Simulation summary

Li4CuAsF3 (P6/mmm) (+2.4% shear strain between [0001] and [11-20]) was studied in DFT (PBEsol), where its mean distance to the nearest neighbour equals 1.982 Å, its shortest distance from Li to its first shell of neighbours equals 1.844 Å and its longest distance from Li to its first shell of neighbours equals 1.860 Å.

Within DFT (PBE), ZnSb2 (Pa-3) is found to have a volume of 25.8 Å³/atom.